Calculated properties

| Crystal | Symmetry | System | Functional | Remark | Result |
|---|---|---|---|---|---|
| Ti2AgAl3 | P6_3/mmc | - | PET-OMat-S (machine-learned potential) | - | G_H 67.33 GPa; isotropic Young's modulus in the Voigt–Reuss–Hill (VRH) scheme 168.4 GPa; elastic stiffness constant C11 210.9 GPa; elastic stiffness constant C12 60.36 GPa; elastic stiffness constant C13 64.30 GPa; elastic stiffness constant C33 213.0 GPa |
| MgZrPd2 | P6_3/mmc | - | EAM (force field) | doubtful: it relaxed to a cell whose proportions differ from the given one's by over 8% | G_H 25.15 GPa; isotropic Young's modulus in the Voigt–Reuss–Hill (VRH) scheme 70.50 GPa; elastic stiffness constant C11 155.8 GPa; elastic stiffness constant C12 118.0 GPa; elastic stiffness constant C13 80.25 GPa; elastic stiffness constant C33 206.7 GPa |
| Mg2TaPt4Si3 | P-4m2 | - | r2SCAN | - | G_H 35.21 GPa; isotropic Young's modulus in the Voigt–Reuss–Hill (VRH) scheme 98.61 GPa; elastic stiffness constant C11 196.3 GPa; elastic stiffness constant C12 137.7 GPa; elastic stiffness constant C13 136.8 GPa; elastic stiffness constant C33 289.8 GPa |
| Fe5Co2Ni | R3m | - | PET-OMat-S (machine-learned potential) | - | G_H 74.15 GPa; isotropic Young's modulus in the Voigt–Reuss–Hill (VRH) scheme 194.6 GPa; elastic stiffness constant C11 304.4 GPa; elastic stiffness constant C12 125.0 GPa; elastic stiffness constant C13 91.16 GPa; elastic stiffness constant C33 333.5 GPa |
| CsRbPtCl4Br2 | I-4m2 | - | PET-OMat-S (machine-learned potential) | - | G_H 5.51 GPa; isotropic Young's modulus in the Voigt–Reuss–Hill (VRH) scheme 13.47 GPa; elastic stiffness constant C11 16.37 GPa; elastic stiffness constant C12 4.63 GPa; elastic stiffness constant C13 4.85 GPa; elastic stiffness constant C33 11.95 GPa |
| MgSc2HfO6 | R-3 | - | SevenNet-l3i5 (machine-learned potential) | - | G_H 65.91 GPa; isotropic Young's modulus in the Voigt–Reuss–Hill (VRH) scheme 166.8 GPa; elastic stiffness constant C11 321.5 GPa; elastic stiffness constant C12 125.6 GPa; elastic stiffness constant C13 42.68 GPa; elastic stiffness constant C33 134.7 GPa |
| Pb3Sn2HgTe6 | C2/m | - | MACE-MPA-0 (machine-learned potential) | - | G_H 14.22 GPa; isotropic Young's modulus in the Voigt–Reuss–Hill (VRH) scheme 37.70 GPa; ν (Hill average) 0.325; v_L (polycrystal) 2.697 km s⁻¹; S-wave velocity of the polycrystalline material 1.373 km s⁻¹; Debye characteristic temperature from elastic data 142.1 K |
| YCr2AlO6 | R3 | - | MACE-MPA-0+D3(BJ) (machine-learned potential) | - | G_H 84.94 GPa; isotropic Young's modulus in the Voigt–Reuss–Hill (VRH) scheme 223.0 GPa; elastic stiffness constant C11 325.7 GPa; elastic stiffness constant C12 166.9 GPa; elastic stiffness constant C13 132.0 GPa; elastic stiffness constant C33 283.0 GPa |
| La5P4S | Immm | - | PET-OMat-S (machine-learned potential) | - | G_H 41.35 GPa; isotropic Young's modulus in the Voigt–Reuss–Hill (VRH) scheme 104.0 GPa; ν (Hill average) 0.258; v_L (polycrystal) 4.944 km s⁻¹; S-wave velocity of the polycrystalline material 2.823 km s⁻¹; Debye characteristic temperature from elastic data 310.5 K |
| Ca3Ga4Pb2 | C2/m | - | PET-OMat-S (machine-learned potential) | - | G_H 20.43 GPa; isotropic Young's modulus in the Voigt–Reuss–Hill (VRH) scheme 51.98 GPa; ν (Hill average) 0.273; v_L (polycrystal) 3.351 km s⁻¹; S-wave velocity of the polycrystalline material 1.874 km s⁻¹; Debye characteristic temperature from elastic data 210.2 K |
| Sc2CoGa | P4/mmm | - | MACE-MPA-0 (machine-learned potential) | - | G_H 47.03 GPa; isotropic Young's modulus in the Voigt–Reuss–Hill (VRH) scheme 119.7 GPa; elastic stiffness constant C11 140.2 GPa; elastic stiffness constant C12 60.29 GPa; elastic stiffness constant C13 67.61 GPa; elastic stiffness constant C33 118.8 GPa |
| Li2SiWO6 | R-3 | R-3 order with 100% unlike pairs | MACE-MPA-0 (machine-learned potential) | - | G_H 24.12 GPa; isotropic Young's modulus in the Voigt–Reuss–Hill (VRH) scheme 63.19 GPa; highest zone-center phonon frequency of the computed cell 785.3 cm^-1; energy relative to the ordered R3 structure -2.723 meV atom⁻¹; ν (Hill average) 0.310 |